Compound & Symmetry & Case & Method & Remark & Result \\
\hline
ordered GaAs$_{0.75}$Sb$_{0.25}$ & R3m & neutral Sb vacancy, 32-atom supercell & PBE & - & calculated gap between filled and empty levels 0.000 eV \\
tantalum arsenide & I4$_1$md & neutral Ta-on-As antisite, 36-atom supercell & PBEsol & - & calculated gap between filled and empty levels 0.000 eV \\
ordered Sn$_{0.375}$Si$_{0.625}$ & Pm & B substitutional on Si (site 10 of 10), 10% B substitution & PBE & - & calculated gap between filled and empty levels 0.000 eV \\
Al$_2$InGa$_3$Sb$_6$ & P31m & - & PBE & - & calculated gap between filled and empty levels 0.000 eV \\
ordered Ge$_{0.1}$Si$_{0.9}$ & Imm2 & neutral Si vacancy (site 3 of 5), 30-atom supercell & PBEsol & - & calculated gap between filled and empty levels 0.000 eV \\
GeCSi$_{10}$ & P1 & neutral Si vacancy (site 9 of 10), 36-atom supercell & LDA & - & calculated gap between filled and empty levels 0.000 eV \\
Au2P3 & C2/m & Ag substituting for Au (2-fold site), 1 in 12 & HSE06 & - & calculated gap between filled and empty levels 0.189 eV \\
In$_3$AlP$_3$Sb & Amm2 & - & PBE & - & calculated gap between filled and empty levels 0.167 eV \\
Pb$_2$HfTiO$_6$ & P4mm & neutral Hf vacancy, 40-atom supercell & HSE06 & - & calculated gap between filled and empty levels 1.713 eV \\
Sn3Si15Ge16Sb2 & Cm & close pair & PBEsol & - & calculated gap between filled and empty levels 0.000 eV \\
MgCd3Zn4O8 & P3m1 & Ni substituting for Zn (site 2 of 2), 12.5% Ni & PBEsol & - & calculated gap between filled and empty levels 0.000 eV \\
ordered Hg$_{0.5}$Zn$_{0.5}$Se & P3m1 & Bi substitutional on Se (next to 3 Hg and 1 Zn), sublattice concentration 1/16 & vdW-DF-C09 & doubtful: the moment doesn't fit the electron count, so bands are partly filled on this k-mesh & calculated gap between filled and empty levels 0.000 eV \\
antimony tritelluride & R$\bar{3}$m & neutral Cu interstitial, 35-atom supercell & PBE+D3(BJ) & - & calculated gap between filled and empty levels 0.000 eV \\
tin carbide & P3m1 & N substitutional on C (site 1 of 5), 20% N substitution & PBE+D3 & - & calculated gap between filled and empty levels 0.000 eV \\
ordered Cd$_{0.5}$Zn$_{0.5}$S & P3m1 & Sb substitutional on Cd, 25% Sb substitution & PBEsol & - & calculated gap between filled and empty levels 0.000 eV \\
Zn2TiO4 & P4322 & Sb substituting for Zn (6-fold site), 1 in 8 & PBEsol & - & calculated gap between filled and empty levels 0.000 eV \\
Ge$_6$SeTe$_5$ & Cm & neutral Te vacancy (site 1 of 5), 36-atom supercell & WC & - & calculated gap between filled and empty levels 0.037 eV \\
InGa$_3$Se$_3$S & P3m1 & Cl substitutional on Se (site 3 of 3), 16.7% Cl substitution & PBE+D3(BJ) & - & calculated gap between filled and empty levels 0.000 eV \\
ordered ZrS$_{1.5}$Se$_{0.5}$ & P3m1 & Sb substitutional on S (site 1 of 3), sublattice concentration 1/12 & PBE+D3(BJ) & - & calculated gap between filled and empty levels 0.000 eV \\
Zn$_7$S$_4$Se$_2$Te & R3m & In substitutional on Zn (site 5 of 7), sublattice concentration 1/21 & AM05 & - & calculated gap between filled and empty levels 0.000 eV \\
MoSeTe & Pmma & Bi substitutional on Mo (next to 2 Se and 4 Te), sublattice concentration 1/8 & PBE0 & doubtful: the step to a band edge, which was taken from another method's bands, may not hold here & calculated gap between filled and empty levels 0.000 eV \\
In$_3$BiAlSb$_3$ & R3m & Ge substitutional on Al, sublattice concentration 1/4 & LDA & - & calculated gap between filled and empty levels 0.000 eV \\
GaAlN2 & P3m1 & C substituting for N (site 5 of 6), 16.7% C & PBE0 & - & calculated gap between filled and empty levels 0.000 eV \\
Ga$_2$AlAs$_2$Sb & Cm & - & PBEsol+D3(BJ) & - & calculated gap between filled and empty levels 0.065 eV \\
W2SSe3 & P3m1 & neutral W vacancy (next to 6 Se), 24-atom cell & TPSS & doubtful: the moment doesn't fit the electron count, so bands are partly filled on this k-mesh & calculated gap between filled and empty levels 0.000 eV \\
zinc blende indium(III) antimonide & F$\bar{4}$3m & neutral In vacancy, 32-atom supercell & LDA & - & calculated gap between filled and empty levels 0.000 eV \\
In$_2$Al$_3$SbAs$_4$ & P1 & neutral Al vacancy (site 1 of 3), 30-atom supercell & PW91 & doubtful & calculated gap between filled and empty levels 0.000 eV \\
InGaSSe & P3m1 & neutral In vacancy (next to 1 Ga and 3 S), 32-atom supercell & PBE0 & - & calculated gap between filled and empty levels 0.000 eV \\
hexagonal α-aluminium sulphide & - & As substitutional on S (site 2 of 3), sublattice concentration 1/18 & HSE06@PBE & - & calculated gap between filled and empty levels 1.485 eV; net spin moment of the cell 1 μB; largest spin moment on one atom 0.246 μB \\
velikite (Cu$_2$HgSnS$_4$) & - & Bi substitutional on Sn, sublattice concentration 1/4 & revPBE+D3(BJ) & - & calculated gap between filled and empty levels 0.000 eV \\
ordered ZnSe$_{0.8}$Te$_{0.2}$ & R3m & Al substitutional on Zn (site 4 of 5), 20% Al substitution & WC & - & calculated gap between filled and empty levels 0.000 eV \\
ordered In$_{0.5}$Ga$_{0.5}$N & P3m1 & C substitutional on N (next to 1 Ga and 3 In), biaxially strained by +0.75% in the ordered crystal's own (0001) plane, 1 out of 18 & LDA & doubtful: the moment doesn't fit the electron count, so bands are partly filled on this k-mesh & calculated gap between filled and empty levels 0.000 eV \\